DFT results

LAK gives Ti2TaNbO8 (space group Immm) a density of states within about 0.4 eV of the Fermi level of 0.346 states/eV per atom, a spin polarisation near the Fermi level of 78.70 % and a largest spin moment on one atom of 0.728 μB.
PBE gives a neutral Fe vacancy in epsilon-triiron nitride (24-atom simulation cell) a density of states within about 0.4 eV of the Fermi level of 0.882 states/eV per atom, a spin polarisation near the Fermi level of -42.54 %, a net spin moment of the cell of 34.76 μB and a largest spin moment on one atom of 2.172 μB.
MS2 predicts that Zn substituting for Al in B2 AlRh (space group Pm-3m) (1 in 16) (remark: doubtful) has a density of states within about 0.4 eV of the Fermi level of 0.223 states/eV per atom.
r2SCAN gives K12C2TeSe (space group P2/m) a density of states within about 0.4 eV of the Fermi level of 0.599 states/eV per atom.
PBE gives InTi2N (space group P6_3/mmc) a density of states within about 0.4 eV of the Fermi level of 0.553 states/eV per atom.
WC gives Ge at the P position in Ga2NP (space group R3m) (1 in every 7 substituted) a density of states within about 0.4 eV of the Fermi level of 0.140 states/eV per atom.
PBEsol predicts that Pd at the Ni position in nickel monoaluminide (space group R-3m) (+1.6% biaxial strain in the (0001) plane (cubic {111}), 1 in 16 substituted) has a density of states within about 0.4 eV of the Fermi level of 0.493 states/eV per atom.
RPBE predicts that MoSi3C4 (space group P3m1) has a density of states within about 0.4 eV of the Fermi level of 0.237 states/eV per atom.
PBEsol predicts that an isolated sheet of W2TaMoSe8 (remark: doubtful) has a density of states within about 0.4 eV of the Fermi level of 0.362 states/eV per atom.
PBEsol predicts that TiTaAlC (space group P-3m1) has a density of states within about 0.4 eV of the Fermi level of 0.324 states/eV per atom.
PBEsol gives Ta4CrW3N8 (space group P3m1) a density of states within about 0.4 eV of the Fermi level of 0.334 states/eV per atom, a spin polarisation near the Fermi level of 28.82 %, a largest spin moment on one atom of 2.266 μB and an energy of mixing from TaWN2 and TaCrN2 in the P-6m2 structure of -41.68 meV/atom.
PBEsol predicts that a neutral Zr vacancy (next to 4 C and 2 N) in Zr2CN (space group P4/mmm) (32-atom simulation cell) has a density of states within about 0.4 eV of the Fermi level of 0.239 states/eV per atom.
PBEsol gives Cl at the C position (site 2 of 2) in Nb6AlSiC4 (space group P-6m2) (1 in every 16 substituted) a density of states within about 0.4 eV of the Fermi level of 0.404 states/eV per atom.
PBE gives B2 ScCu (space group Pm-3m) a density of states within about 0.4 eV of the Fermi level of 0.828 states/eV per atom.
PBEsol predicts that In4Sb3N (space group P-43m) has a density of states within about 0.4 eV of the Fermi level of 0.408 states/eV per atom.
r2SCAN gives Ni4GeSi3 (space group Pm) a density of states within about 0.4 eV of the Fermi level of 0.263 states/eV per atom.
PBEsol predicts that a neutral Si vacancy in beta-ZrSi (space group Cmcm) (24-atom cell) has a density of states within about 0.4 eV of the Fermi level of 0.480 states/eV per atom.
r2SCAN gives C15 ZrV2 (space group Fd-3m) (remark: doubtful) a density of states within about 0.4 eV of the Fermi level of 1.810 states/eV per atom.
PBEsol+D3(BJ) gives dhcp aluminium (space group P6_3/mmc) (remark: doubtful) a density of states within about 0.4 eV of the Fermi level of 0.443 states/eV per atom.
PBEsol predicts that a neutral Rh vacancy in TaRhCo2 (space group P4/mmm) (32-atom simulation cell) has a density of states within about 0.4 eV of the Fermi level of 0.987 states/eV per atom.
LDA gives Mo2GaC MAX phase (space group P63/mmc) a density of states within about 0.4 eV of the Fermi level of 0.589 states/eV per atom.
WC predicts that Hf2Ta2VC5 (space group R3m) has a density of states within about 0.4 eV of the Fermi level of 0.320 states/eV per atom.
WC gives Mn at the Mo position in γ-molybdenum monocarbide (space group P-6m2) (25% Mn doping) a density of states within about 0.4 eV of the Fermi level of 0.309 states/eV per atom.
PW91 gives Se substituting for Sb (3-fold site) in InB3P2Sb2 (space group Pm) (12.5% Se) a density of states within about 0.4 eV of the Fermi level of 0.247 states/eV per atom.